Calculated properties

Compound, Symmetry, Method, Result, lab value
Ta4CoNi, #97, r²SCAN, ρ_calc 15.15 g/cc; E_hull (compound itself excluded from the hull) -3 meV atom⁻¹; crystal binding energy relative to isolated atoms 7.09 eV atom⁻¹; N(E_F) 0.96 per eV per atom, -
FeRuP, Pnma, r²SCAN, ρ_calc 8.00 g/cc; crystal binding energy relative to isolated atoms 5.20 eV atom⁻¹; N(E_F) 0.194 per eV per atom, -
CaZrN2, R-3m, r²SCAN, ρ_calc 4.98 g/cc; crystal binding energy relative to isolated atoms 6.10 eV atom⁻¹, -
Sc2MnH6, #225, r²SCAN, ρ_calc 3.65 g/cc; crystal binding energy relative to isolated atoms 3.34 eV atom⁻¹; N(E_F) 0.354 per eV per atom, -
RbHgCl3, #127, r²SCAN, ρ_calc 4.51 g/cc; E_hull (compound itself excluded from the hull) 27 meV atom⁻¹; crystal binding energy relative to isolated atoms 2.41 eV atom⁻¹, -
monoclinic K2SnCl6, -, r2SCAN+rVV10, ρ_calc 2.79 g/cc; E_hull (compound itself excluded from the hull) -121 meV atom⁻¹; crystal binding energy relative to isolated atoms 3.26 eV atom⁻¹, "K2SnCl6 (cubic I1_1, Fm-3m): density = 2.7 g/cm³"
KCrO2, #166, r2SCAN+U+rVV10, ρ_calc 4.31 g/cc; E_hull (compound itself excluded from the hull) -84 meV atom⁻¹, -
LiCuFeF6, #5, r2SCAN+U, ρ_calc 4.19 g/cc; E_hull (compound itself excluded from the hull) 13 meV atom⁻¹, -
CdC2O4, #141, r2SCAN+rVV10, ρ_calc 4.07 g/cc; E_hull (compound itself excluded from the hull) 139 meV atom⁻¹; crystal binding energy relative to isolated atoms 5.28 eV atom⁻¹, -
Hf2Pt2In, P4/mbm, GGA-PBE, ρ_calc 14.65 g/cc; E_hull (compound itself excluded from the hull) -18 meV atom⁻¹; crystal binding energy relative to isolated atoms 6.15 eV atom⁻¹; N(E_F) 0.44 per eV per atom, -
natisite-type Li2VSiO5, -, r²SCAN, ρ_calc 3.21 g/cc; E_hull (compound itself excluded from the hull) -7 meV atom⁻¹; crystal binding energy relative to isolated atoms 5.69 eV atom⁻¹, -
MnTa2O6, #146, GGA-PBE, ρ_calc 7.42 g/cc; E_hull (compound itself excluded from the hull) 35 meV atom⁻¹; crystal binding energy relative to isolated atoms 6.82 eV atom⁻¹, "MnTa2O6 (columbite, Pbcn): density = 8.02 g/cm³ (X-ray density)"
TiVC2, #166, GGA-PBE, ρ_calc 5.36 g/cc; E_hull (compound itself excluded from the hull) 31 meV atom⁻¹; crystal binding energy relative to isolated atoms 7.24 eV atom⁻¹; N(E_F) 0.41 per eV per atom, -
NaMn2Cl6, #5, r²SCAN, ρ_calc 2.93 g/cc; crystal binding energy relative to isolated atoms 3.25 eV atom⁻¹; N(E_F) 0.183 per eV per atom, -
EuCr2As2, #139, r²SCAN, ρ_calc 6.75 g/cc; E_hull (compound itself excluded from the hull) -2 meV atom⁻¹; crystal binding energy relative to isolated atoms 3.70 eV atom⁻¹; N(E_F) 0.69 per eV per atom, -
SrP4O11, P1, r²SCAN, ρ_calc 2.66 g/cc; E_hull (compound itself excluded from the hull) 36 meV atom⁻¹; crystal binding energy relative to isolated atoms 5.35 eV atom⁻¹, -
Gd2RhIr, #225, r²SCAN, ρ_calc 12.35 g/cc; E_hull (compound itself excluded from the hull) -16 meV atom⁻¹; crystal binding energy relative to isolated atoms 5.95 eV atom⁻¹; N(E_F) 0.27 per eV per atom, -
Li3Sc(BO3)2, #14, r²SCAN, ρ_calc 2.65 g/cc; E_hull (compound itself excluded from the hull) -5 meV atom⁻¹; crystal binding energy relative to isolated atoms 5.98 eV atom⁻¹, -
Cs2SiTe3, #12, GGA-PBE, ρ_calc 3.74 g/cc; E_hull (compound itself excluded from the hull) 32 meV atom⁻¹; crystal binding energy relative to isolated atoms 2.89 eV atom⁻¹, -
KAg2SbSe4, #23, GGA-PBE, ρ_calc 4.67 g/cc; E_hull (compound itself excluded from the hull) 21 meV atom⁻¹; crystal binding energy relative to isolated atoms 2.76 eV atom⁻¹, -
LiCr2BO8, P-4, r²SCAN, ρ_calc 2.36 g/cc; E_hull (compound itself excluded from the hull) 27 meV atom⁻¹; crystal binding energy relative to isolated atoms 5.10 eV atom⁻¹, -
Y2In3Sn3, Pmmm, r²SCAN, ρ_calc 7.21 g/cc; E_hull (compound itself excluded from the hull) 26 meV atom⁻¹; crystal binding energy relative to isolated atoms 3.63 eV atom⁻¹; N(E_F) 0.43 per eV per atom, -
Rb2GaTa3O10, Cm, r²SCAN, ρ_calc 6.43 g/cc; crystal binding energy relative to isolated atoms 6.30 eV atom⁻¹, -
Sc2Fe3Rh, R-3m, r²SCAN, ρ_calc 6.53 g/cc; crystal binding energy relative to isolated atoms 4.98 eV atom⁻¹; N(E_F) 0.414 per eV per atom, -
InZrF5, #99, GGA-PBE, ρ_calc 3.22 g/cc; E_hull (compound itself excluded from the hull) -28 meV atom⁻¹; crystal binding energy relative to isolated atoms 5.19 eV atom⁻¹, -
Li4Mn2AgSb3, #44, r²SCAN, ρ_calc 4.90 g/cc; crystal binding energy relative to isolated atoms 2.80 eV atom⁻¹, -
Ba2Al2O5, #12, r²SCAN, ρ_calc 4.63 g/cc; crystal binding energy relative to isolated atoms 5.91 eV atom⁻¹, -
WRe6B3, P63mc, r²SCAN, ρ_calc 18.42 g/cc; E_hull (compound itself excluded from the hull) 8 meV atom⁻¹; crystal binding energy relative to isolated atoms 7.43 eV atom⁻¹; N(E_F) 0.50 per eV per atom, -
Th3Pt3Bi4, #160, r²SCAN, ρ_calc 11.37 g/cc; E_hull (compound itself excluded from the hull) 256 meV atom⁻¹; crystal binding energy relative to isolated atoms 5.18 eV atom⁻¹, -
TlFeO2, #122, r2SCAN+U, ρ_calc 7.32 g/cc, -
La2IrSi2, #127, GGA-PBE, ρ_calc 8.26 g/cc; E_hull (compound itself excluded from the hull) 113 meV atom⁻¹; crystal binding energy relative to isolated atoms 5.76 eV atom⁻¹; N(E_F) 0.79 per eV per atom, -
MgTe2, Pnnm, GGA-PBE, ρ_calc 4.99 g/cc; E_hull (compound itself excluded from the hull) 44 meV atom⁻¹; crystal binding energy relative to isolated atoms 2.65 eV atom⁻¹, -